Relaxed structures from a DFT study of these cases:
- a Si dangling bond (backed by two N and one O) with added OH near the interface of Si2N2O on Si(001)
- a Si dangling bond (backed by two N and one O) near the interface of Si2N2O on Si(001)

They can include metastable forms and reference structures, such as a clean host or a free molecule. Learned potentials proposed many of the starting structures, and made any amorphous part.

A periodic cell (H8N50O26Si161), relaxed in r2SCAN:
245
Lattice="11.5491 0 0 0 11.5491 0 -0.0578 0.2343 28.0609" pbc="T T T"
O 7.354 7.472 0.101
N 11.272 0.256 0.186
N 3.47 3.331 0.374
Si 9.471 3.929 0.709
Si 6.496 11.468 0.67
Si 1.339 0.354 0.88
Si 5.075 3.697 0.924
Si 5.889 7.613 0.864
Si 1.354 7.781 0.906
Si 9.649 0.105 0.995
Si 10.466 7.818 0.988
Si 2.04 4.038 1.136
Si 1.875 9.826 2.029
Si 5.787 1.803 2.098
Si 9.612 5.879 2.075
Si 5.935 9.631 2.095
Si 9.489 2.077 2.243
Si 5.576 5.702 2.19
Si 9.732 9.678 2.251
Si 1.648 2.098 2.402
Si 1.909 5.993 2.363
Si 7.635 5.814 3.446
Si 3.874 9.76 3.372
Si 3.783 1.921 3.478
Si 7.595 1.993 3.587
Si 11.461 5.784 3.594
Si 7.762 9.616 3.566
Si 0.072 9.755 3.61
Si 11.332 2.043 3.728
Si 3.813 5.933 3.687
Si 3.811 0.049 4.877
Si 3.816 3.884 4.863
Si 7.653 3.938 4.895
Si 7.665 7.704 4.911
Si 11.518 7.772 4.912
Si 3.848 7.901 4.911
Si 7.679 11.583 4.903
Si 11.493 0.081 5.005
Si 11.46 3.948 5.037
Si 5.74 0.063 6.249
Si 5.725 3.941 6.245
Si 1.909 0.074 6.288
Si 1.911 3.896 6.263
Si 9.528 3.936 6.33
Si 1.908 7.788 6.268
Si 5.751 7.805 6.295
Si 9.589 7.752 6.292
Si 9.56 11.597 6.328
Si 1.91 1.999 7.645
Si 5.748 2.012 7.602
Si 1.925 5.828 7.605
Si 5.719 5.844 7.632
Si 1.885 9.702 7.65
Si 9.569 1.996 7.66
Si 9.574 5.841 7.682
Si 5.748 9.727 7.658
Si 9.563 9.678 7.679
Si 3.835 2.024 8.987
Si 7.644 2.007 9.006
Si 11.518 2.001 8.99
Si -0.002 5.801 8.975
Si 3.809 5.819 9.009
Si 7.637 5.835 9.019
Si 3.817 9.717 9.015
Si 7.645 9.722 9.049
Si 11.518 9.692 9.015
Si -0.004 7.722 10.315
Si 3.816 7.756 10.326
Si 3.828 0.128 10.36
Si 7.65 0.12 10.401
Si 11.523 0.095 10.358
Si -0.014 3.899 10.391
Si 3.809 3.905 10.411
Si 7.652 3.903 10.404
Si 7.634 7.764 10.351
Si 9.605 7.728 11.628
Si 9.605 0.107 11.72
Si 1.906 0.165 11.718
Si 5.713 7.724 11.703
Si 1.91 7.758 11.689
Si 5.72 0.128 11.767
Si 1.886 3.898 11.809
Si 5.727 3.881 11.785
Si 9.603 3.892 11.754
Si 1.902 9.742 12.948
Si 9.619 9.655 12.938
Si 9.568 5.858 13.049
Si 5.692 9.676 12.98
Si 5.742 5.813 13.11
Si 1.918 5.87 13.11
Si 5.716 2.011 13.25
Si 9.65 1.982 13.17
Si 1.885 1.997 13.257
Si 7.665 9.543 14.2
Si 3.771 9.696 14.332
Si -0.006 9.824 14.269
Si 11.486 5.986 14.378
Si 7.73 1.94 14.523
Si 3.85 5.796 14.506
Si 7.673 5.777 14.464
Si 3.787 1.987 14.704
Si 11.51 2.039 14.682
Si 7.662 11.368 15.589
Si 7.597 7.749 15.728
Si 3.778 7.8 15.712
Si -0.028 7.992 15.651
Si -0.002 4.186 15.84
Si 7.821 3.89 15.9
Si 3.8 11.442 15.901
Si 11.435 11.493 15.929
Si 3.81 4 16.089
Si 9.556 8.219 16.902
Si 5.85 10.695 16.892
Si 1.849 7.858 17.06
Si 5.649 8.177 17.059
Si 5.905 3.671 17.231
Si 1.825 11.107 17.237
Si 9.369 11.12 17.164
Si 9.738 4.418 17.317
Si 1.795 4.637 17.319
N 1.901 9.44 17.948
O 9.299 1.007 18.002
N 1.679 6.299 18.014
N 9.105 9.589 18.046
N 6.107 2.197 18.263
H 10.077 3.347 18.277
O 5.32 7.266 18.428
O 1.484 3.505 18.485
Si 9.768 6.581 18.459
N 1.935 0.663 18.581
N 6.32 4.695 18.628
Si 6.177 0.5 18.721
N 8.26 7.154 19.09
Si 1.726 2.203 19.412
Si 5.504 5.977 19.421
Si 8.871 1.454 19.492
Si 6.661 3.266 19.512
Si 8.303 8.85 19.474
N 11.018 7.047 19.64
Si 1.659 9.446 19.649
N 4.876 11.222 19.594
Si 3.33 0.345 19.676
Si 1.11 6.55 19.669
N 7.514 0.476 19.875
N 3.379 2.053 19.938
H 7.917 6.675 19.917
O 6.819 9.385 19.922
N 8.262 3.014 19.976
N 4.106 5.137 19.988
O 0.083 9.655 20.002
N 2.106 7.904 20.316
O 10.138 1.143 20.449
N 2.547 10.607 20.549
Si 4.119 3.41 20.651
Si 10.851 8.411 20.71
Si 5.517 10.015 20.737
O 5.713 3.123 20.841
N 1.329 5.311 20.775
O 6.271 6.47 20.831
N 0.812 2.477 20.93
N 9.232 8.793 20.94
Si 2.99 5.468 21.232
N 4.731 8.589 21.417
Si 7.502 0.336 21.593
Si 10.873 2.009 21.618
Si 8.463 3.256 21.693
O 10.076 3.45 21.812
Si 1.327 3.895 21.774
Si 3.078 8.129 21.777
N 3.048 3.872 21.859
N 6.037 11.128 21.985
H 7.736 4.439 22.13
Si 5.906 7.454 22.101
O -0.013 8.223 22.178
Si 2.424 10.798 22.212
N 8.713 10.976 22.346
N 8.042 1.768 22.494
N 3.046 6.585 22.504
Si 8.683 9.297 22.481
O 3.623 0.205 22.627
N 7.166 8.478 22.741
O 1.054 11.463 22.686
N 2.599 9.281 22.947
Si 5.123 0.328 23.193
N 10.768 1.361 23.237
Si 9.143 0.714 23.419
N 5.179 2.035 23.383
H 6.065 2.521 23.427
N 0.804 4.266 23.437
N 5.369 6.401 23.466
H 6.779 8.824 23.62
Si 11.103 8.101 23.736
Si 0.87 0.969 23.94
O 7.938 6.074 23.856
N 10.539 6.519 23.92
N 9.73 9.136 23.921
N 2.216 2.095 23.957
Si 3.762 5.965 23.978
Si 3.878 2.603 24.289
N 3.494 4.304 24.415
Si 11.314 5.115 24.422
Si 1.889 3.644 24.635
Si 6.52 5.984 24.608
Si 2.262 9.34 24.597
Si 9.209 5.967 24.804
N 0.895 8.282 24.834
N 5.356 11.363 24.802
O 1.982 10.94 24.878
N 8.485 11.573 24.913
N 9.857 4.371 24.999
H 5.261 10.403 25.101
O 6.527 4.485 25.224
Si 9.207 10.058 25.283
N 3.179 6.77 25.4
O 0.452 1.002 25.522
O 3.482 9.26 25.723
H 2.303 11.259 25.732
O 6.439 7.138 25.766
N 0.598 5.602 25.896
Si 1.484 7.017 25.873
N 4.095 2.075 25.972
Si 5.38 0.974 26.07
O 8.097 9.21 26.134
N 6.811 1.966 26.162
O 8.922 6.706 26.225
O 10.441 10.547 26.241
N 1.643 3.321 26.323
Si 8.193 0.981 26.376
N 9.689 1.775 26.372
Si 9.713 3.467 26.436
Si 10.905 0.558 26.566
Si 6.838 3.642 26.601
Si 7.707 7.718 26.604
Si 3.549 7.908 26.65
Si 2.913 2.468 27.137
Si 0.765 4.462 27.246
N 8.329 3.941 27.36
N 1.982 7.693 27.388
O 5.407 11.635 27.448
O 5.73 4.247 27.571
H 10.013 8.2 27.635
O 2.341 1.022 27.733
N 10.76 3.991 27.681
O 4.711 7.989 27.73
N 8.091 0.268 28.009

A periodic cell (H8N50O26Si161), relaxed in r2SCAN:
245
Lattice="11.5491 0 0 0 11.5491 0 -0.0578 0.2343 28.0609" pbc="T T T"
O 7.387 7.475 0.102
N 11.295 0.259 0.177
N 3.492 3.329 0.377
Si 9.481 3.908 0.728
Si 6.518 11.461 0.679
Si 1.361 0.348 0.891
Si 5.093 3.689 0.933
Si 5.922 7.598 0.87
Si 1.4 7.784 0.881
Si 9.672 0.097 0.992
Si 10.505 7.806 0.978
Si 2.062 4.019 1.146
Si 1.897 9.818 2.029
Si 5.808 1.795 2.107
Si 9.64 5.872 2.075
Si 5.958 9.62 2.097
Si 5.609 5.691 2.198
Si 9.76 9.666 2.244
Si 9.503 2.06 2.257
Si 1.936 5.991 2.347
Si 1.663 2.086 2.421
Si 3.896 9.754 3.374
Si 3.801 1.912 3.486
Si 7.664 5.807 3.452
Si 7.611 1.983 3.6
Si 11.49 5.782 3.59
Si 7.788 9.608 3.564
Si 0.095 9.747 3.61
Si 11.347 2.04 3.742
Si 3.835 5.927 3.683
Si 3.83 0.04 4.883
Si 3.834 3.88 4.864
Si 7.676 3.932 4.902
Si 7.687 7.699 4.914
Si 11.538 7.767 4.914
Si 3.866 7.893 4.911
Si 7.698 11.571 4.909
Si 11.51 0.073 5.01
Si 11.479 3.95 5.041
Si 5.743 3.938 6.248
Si 1.926 0.068 6.292
Si 5.758 0.055 6.255
Si 1.929 3.892 6.266
Si 9.548 3.934 6.337
Si 9.608 7.747 6.296
Si 1.927 7.783 6.27
Si 5.77 7.8 6.296
Si 9.579 11.59 6.333
Si 1.925 1.994 7.647
Si 5.764 2.007 7.605
Si 1.94 5.823 7.609
Si 5.735 5.84 7.636
Si 9.586 1.992 7.663
Si 9.589 5.838 7.689
Si 1.901 9.696 7.654
Si 5.764 9.72 7.663
Si 9.579 9.672 7.685
Si -0.015 1.997 8.994
Si 3.85 2.021 8.989
Si 7.66 2.005 9.01
Si 0.013 5.798 8.981
Si 3.823 5.815 9.012
Si 7.651 5.832 9.026
Si -0.016 9.688 9.02
Si 3.831 9.712 9.019
Si 7.66 9.718 9.053
Si 0.008 7.719 10.321
Si 3.827 7.751 10.331
Si -0.013 0.091 10.362
Si 3.84 0.125 10.363
Si 7.664 0.117 10.405
Si -0.001 3.896 10.396
Si 3.821 3.902 10.414
Si 7.665 3.9 10.41
Si 7.647 7.762 10.358
Si 9.617 7.726 11.635
Si 9.618 0.104 11.725
Si 1.917 0.162 11.721
Si 5.723 7.722 11.707
Si 1.92 7.757 11.694
Si 5.731 0.126 11.769
Si 1.898 3.896 11.813
Si 5.738 3.879 11.79
Si 9.616 3.891 11.761
Si 9.629 9.653 12.945
Si 1.91 9.741 12.952
Si 5.698 9.674 12.982
Si 5.752 5.812 13.115
Si 1.926 5.869 13.114
Si 9.579 5.857 13.058
Si 9.661 1.979 13.176
Si 1.894 1.995 13.259
Si 5.725 2.008 13.253
Si 7.67 9.539 14.2
Si 3.777 9.698 14.337
Si 0.004 9.825 14.277
Si 11.498 5.99 14.388
Si 7.738 1.935 14.527
Si 3.856 5.8 14.509
Si 7.682 5.772 14.47
Si -0.028 2.038 14.689
Si 3.794 1.985 14.706
Si 7.661 11.362 15.589
Si 7.602 7.747 15.73
Si 3.784 7.804 15.718
Si -0.014 7.997 15.665
Si 0.007 4.187 15.847
Si 7.825 3.884 15.905
Si 3.801 11.443 15.907
Si 11.442 11.493 15.94
Si 3.813 4.002 16.085
Si 9.562 8.219 16.902
Si 5.849 10.692 16.895
Si 1.862 7.87 17.079
Si 5.656 8.177 17.063
Si 5.901 3.669 17.227
Si 9.368 11.116 17.162
Si 9.744 4.412 17.319
Si 1.806 4.644 17.323
Si 1.832 11.109 17.254
O 9.277 1.009 17.988
N 1.698 6.304 18.023
N 1.914 9.45 17.978
N 9.108 9.586 18.05
N 6.087 2.193 18.265
H 10.085 3.346 18.285
O 5.326 7.27 18.435
O 1.499 3.511 18.491
Si 9.774 6.577 18.453
N 1.936 0.664 18.599
N 6.312 4.694 18.624
Si 6.157 0.494 18.726
N 8.266 7.148 19.088
Si 1.734 2.209 19.416
Si 5.508 5.979 19.426
Si 8.85 1.459 19.476
Si 6.644 3.265 19.507
Si 8.306 8.843 19.475
N 11.028 7.045 19.627
N 4.86 11.208 19.607
Si 3.319 0.344 19.712
Si 1.122 6.556 19.674
Si 1.661 9.459 19.683
N 7.503 0.474 19.873
H 7.927 6.666 19.916
O 6.823 9.383 19.921
N 3.38 2.052 19.959
N 8.244 3.015 19.965
N 4.11 5.14 19.994
O 0.08 9.655 20.019
N 2.119 7.912 20.33
O 10.132 1.166 20.422
N 2.509 10.641 20.611
Si 4.119 3.414 20.658
Si 10.852 8.396 20.706
Si 5.522 10.004 20.744
O 5.712 3.125 20.846
N 1.333 5.32 20.786
O 6.279 6.467 20.837
N 0.813 2.489 20.934
N 9.235 8.78 20.941
Si 2.997 5.473 21.239
N 4.742 8.582 21.427
Si 7.503 0.327 21.59
Si 10.85 2.059 21.575
Si 8.44 3.262 21.681
O 10.053 3.491 21.776
Si 1.335 3.906 21.785
Si 3.091 8.123 21.795
N 3.05 3.877 21.862
N 6.04 11.118 21.989
H 7.701 4.434 22.128
Si 5.921 7.449 22.112
O -0.003 8.175 22.161
Si 2.415 10.782 22.288
N 8.725 10.971 22.339
N 8.044 1.765 22.484
N 3.064 6.577 22.519
Si 8.704 9.287 22.485
N 7.179 8.481 22.749
O 3.622 11.718 22.72
O 1.073 11.396 22.893
N 2.605 9.259 22.968
Si 5.144 0.3 23.222
N 10.758 1.411 23.187
Si 9.148 0.717 23.403
N 5.191 2.009 23.379
H 6.069 2.508 23.416
N 0.819 4.265 23.454
N 5.383 6.395 23.475
H 6.769 8.863 23.604
Si 11.135 8.037 23.721
Si 0.817 1.095 23.899
N 2.218 2.106 23.942
O 7.942 6.059 23.851
N 10.532 6.475 23.91
N 9.78 9.118 23.908
Si 3.787 5.931 23.983
Si 3.892 2.573 24.288
N 3.528 4.271 24.399
Si 11.315 5.09 24.446
Si 1.92 3.654 24.647
Si 6.532 5.985 24.62
Si 2.314 9.211 24.631
Si 9.208 5.938 24.802
N 0.954 8.116 24.78
N 5.405 11.336 24.824
N 8.531 11.56 24.907
N 9.854 4.342 25.008
H 5.186 10.393 25.128
O 6.545 4.486 25.239
Si 9.262 10.044 25.268
O 1.827 10.58 25.32
O 0.462 0.986 25.475
N 3.204 6.63 25.459
O 3.711 9.072 25.537
H 0.895 10.508 25.549
O 6.466 7.149 25.768
N 0.582 5.559 25.932
Si 1.522 6.935 25.893
N 4.113 2.062 25.968
Si 5.391 0.955 26.079
O 8.169 9.201 26.143
N 6.828 1.951 26.156
O 8.936 6.68 26.224
O 10.524 10.546 26.2
N 1.666 3.299 26.326
Si 8.208 0.966 26.371
N 9.703 1.767 26.363
Si 9.716 3.457 26.453
Si 10.931 0.582 26.562
Si 6.85 3.627 26.607
Si 7.741 7.716 26.606
Si 3.621 7.846 26.617
Si 2.938 2.449 27.143
Si 0.772 4.416 27.266
N 8.337 3.922 27.378
N 2.029 7.722 27.356
O 5.419 11.637 27.468
O 5.743 4.231 27.576
H 10.042 8.186 27.627
N 10.768 3.95 27.702
O 4.737 7.945 27.745
O 2.369 1.043 27.783
N 8.114 0.258 28.005

A periodic cell (H8N50O26Si161), relaxed in HSE06:
245
Lattice="11.5491 0 0 0 11.5491 0 -0.0578 0.2343 28.0609" pbc="T T T"
O 7.349 7.481 0.096
N 11.283 0.249 0.186
N 3.484 3.32 0.386
Si 9.491 3.925 0.723
Si 6.512 11.479 0.677
Si 1.346 0.35 0.883
Si 5.083 3.688 0.947
Si 5.89 7.614 0.864
Si 1.359 7.773 0.911
Si 9.663 0.106 0.994
Si 10.471 7.812 1.01
Si 2.056 4.029 1.142
Si 1.876 9.821 2.036
Si 5.8 1.799 2.121
Si 9.623 5.873 2.095
Si 5.942 9.635 2.095
Si 5.583 5.703 2.2
Si 9.504 2.072 2.252
Si 9.741 9.681 2.26
Si 1.659 2.092 2.408
Si 1.918 5.987 2.369
Si 3.881 9.76 3.375
Si 3.792 1.915 3.487
Si 7.642 5.812 3.456
Si 7.611 1.992 3.6
Si 11.472 5.779 3.605
Si 7.768 9.615 3.57
Si 0.079 9.752 3.619
Si 11.345 2.04 3.738
Si 3.821 5.932 3.696
Si 3.818 0.044 4.886
Si 3.825 3.881 4.868
Si 7.663 3.938 4.906
Si 7.673 7.704 4.917
Si 11.526 7.768 4.919
Si 3.854 7.902 4.916
Si 7.689 11.579 4.911
Si 11.503 0.078 5.014
Si 11.472 3.944 5.047
Si 1.918 0.071 6.297
Si 5.748 0.061 6.255
Si 1.922 3.893 6.271
Si 5.733 3.938 6.252
Si 9.538 3.934 6.338
Si 1.915 7.787 6.274
Si 5.758 7.804 6.3
Si 9.597 7.75 6.298
Si 9.57 11.593 6.335
Si 5.755 2.009 7.608
Si 1.933 5.826 7.61
Si 5.726 5.842 7.637
Si 1.919 1.996 7.652
Si 9.577 1.993 7.666
Si 9.582 5.84 7.689
Si 1.893 9.699 7.657
Si 5.756 9.725 7.664
Si 9.572 9.675 7.686
Si 3.844 2.021 8.994
Si 7.652 2.004 9.012
Si 11.526 1.998 8.995
Si 0.007 5.798 8.981
Si 3.816 5.816 9.014
Si 7.644 5.832 9.025
Si 3.824 9.715 9.019
Si 11.525 9.689 9.021
Si 7.653 9.72 9.054
Si 0.004 7.719 10.32
Si 3.822 7.754 10.33
Si -0.019 0.092 10.363
Si 3.835 0.125 10.365
Si 7.657 0.117 10.406
Si -0.007 3.896 10.396
Si 3.815 3.902 10.416
Si 7.658 3.9 10.409
Si 7.641 7.762 10.356
Si 9.612 7.724 11.632
Si 9.612 0.103 11.725
Si 1.912 0.161 11.722
Si 5.718 7.724 11.705
Si 1.917 7.755 11.693
Si 5.726 0.127 11.772
Si 1.893 3.894 11.814
Si 5.733 3.879 11.789
Si 9.61 3.889 11.759
Si 9.627 9.651 12.942
Si 1.91 9.738 12.951
Si 5.698 9.675 12.985
Si 5.747 5.814 13.11
Si 1.924 5.867 13.114
Si 9.574 5.855 13.053
Si 9.656 1.978 13.174
Si 1.891 1.992 13.26
Si 5.721 2.008 13.253
Si 7.673 9.543 14.201
Si 3.778 9.691 14.337
Si 0.002 9.821 14.273
Si 11.493 5.984 14.383
Si 7.735 1.94 14.525
Si 3.855 5.793 14.507
Si 7.676 5.779 14.462
Si 3.792 1.98 14.706
Si 11.516 2.033 14.686
Si 7.667 11.366 15.591
Si 3.781 7.796 15.716
Si 7.602 7.751 15.727
Si -0.023 7.99 15.656
Si 0 4.183 15.844
Si 7.821 3.894 15.896
Si 3.805 11.433 15.905
Si 11.442 11.486 15.934
Si 3.816 3.994 16.086
Si 9.558 8.223 16.904
Si 5.856 10.685 16.895
Si 1.852 7.852 17.067
Si 5.657 8.168 17.058
Si 5.91 3.661 17.236
Si 1.834 11.096 17.248
Si 9.374 11.117 17.165
Si 9.734 4.426 17.309
Si 1.8 4.63 17.321
O 9.305 0.996 18.011
N 1.685 6.292 18.017
N 1.907 9.431 17.955
N 9.112 9.588 18.045
N 6.112 2.188 18.264
H 10.05 3.356 18.273
O 5.335 7.247 18.419
O 1.499 3.489 18.479
Si 9.776 6.586 18.458
N 1.95 0.651 18.593
N 6.322 4.679 18.631
Si 6.183 0.493 18.726
N 8.271 7.159 19.089
Si 1.738 2.196 19.419
Si 5.51 5.964 19.421
Si 8.873 1.446 19.497
Si 6.663 3.252 19.515
Si 8.315 8.852 19.473
N 11.027 7.041 19.639
N 4.886 11.217 19.598
Si 3.339 0.336 19.685
Si 1.118 6.543 19.671
Si 1.672 9.436 19.657
N 7.516 0.473 19.88
N 3.385 2.044 19.949
H 7.913 6.68 19.909
O 6.832 9.388 19.924
N 8.267 3.006 19.976
N 4.114 5.124 19.991
O 0.1 9.644 20.015
N 2.117 7.893 20.319
O 10.141 1.141 20.452
N 2.567 10.591 20.559
Si 4.125 3.405 20.653
Si 10.86 8.401 20.712
Si 5.532 10.015 20.743
O 5.717 3.114 20.843
N 1.341 5.304 20.777
O 6.272 6.464 20.828
N 0.816 2.476 20.929
N 9.244 8.796 20.937
Si 2.998 5.463 21.231
N 4.743 8.589 21.421
Si 7.511 0.332 21.597
Si 10.878 2.005 21.618
Si 8.471 3.244 21.69
O 10.08 3.441 21.81
Si 1.337 3.889 21.779
Si 3.091 8.127 21.775
N 3.056 3.869 21.863
N 6.045 11.126 21.993
H 7.743 4.427 22.13
Si 5.913 7.446 22.1
O -0.018 8.202 22.182
Si 2.438 10.789 22.222
N 8.716 10.969 22.352
N 8.054 1.758 22.494
N 3.071 6.582 22.498
Si 8.692 9.29 22.478
O 3.638 11.733 22.649
N 7.178 8.466 22.735
O 1.073 11.474 22.678
N 2.599 9.268 22.949
Si 5.137 0.322 23.207
N 10.778 1.352 23.232
Si 9.155 0.709 23.417
N 5.186 2.028 23.397
H 6.068 2.518 23.424
N 0.809 4.261 23.442
N 5.381 6.398 23.472
H 6.793 8.808 23.614
Si 11.104 8.092 23.74
Si 0.88 0.968 23.935
O 7.949 6.06 23.866
N 10.545 6.514 23.942
N 9.736 9.133 23.92
N 2.223 2.096 23.963
Si 3.773 5.962 23.977
Si 3.883 2.6 24.296
N 3.498 4.304 24.417
Si 11.322 5.108 24.432
Si 1.896 3.646 24.642
Si 6.531 5.993 24.618
Si 2.262 9.324 24.599
Si 9.215 5.96 24.82
N 0.896 8.271 24.837
N 5.378 11.367 24.817
O 1.973 10.921 24.87
N 8.505 11.581 24.918
N 9.87 4.37 25.018
H 5.265 10.412 25.123
O 6.537 4.507 25.261
Si 9.22 10.061 25.281
N 3.183 6.778 25.393
O 0.457 0.994 25.515
O 3.476 9.26 25.732
H 2.302 11.241 25.716
O 6.452 7.162 25.756
N 0.623 5.584 25.896
Si 1.492 7.01 25.872
N 4.106 2.078 25.977
Si 5.4 0.987 26.073
O 8.119 9.213 26.138
N 6.831 1.975 26.166
O 8.92 6.705 26.233
O 10.45 10.547 26.241
N 1.657 3.312 26.329
Si 8.209 0.986 26.383
N 9.706 1.776 26.382
Si 9.729 3.466 26.452
Si 10.916 0.554 26.566
Si 6.858 3.646 26.621
Si 7.714 7.728 26.604
Si 3.547 7.907 26.653
Si 2.924 2.462 27.145
Si 0.782 4.453 27.25
N 8.35 3.936 27.379
N 1.983 7.683 27.39
O 5.426 11.658 27.456
O 5.757 4.229 27.606
O 2.35 1.021 27.744
N 10.777 3.992 27.694
O 4.708 7.975 27.733
H 10.015 8.183 27.658
N 8.104 0.276 28.015
